Calculations on ordered Ga₀.₅Al₀.₅As₀.₅P₀.₅ [No. 160] (periodic 4/4 multilayer) with GFN1-xTB (tight binding) yield a mean atomic volume of 22.3 Å3/atom.
Calculations on W2SiGe [Pmm2] with r2SCAN yield a mean atomic volume of 15.3 Å3/atom.
With PBEsol, we obtain for ZrCrCN [No. 156] a mean atomic volume of 10.6 Å3/atom.
With LDA, we obtain for Pd₄SnPbGe₂ [No. 4] (periodic 2/2 multilayer) a mean atomic volume of 17.4 Å3/atom.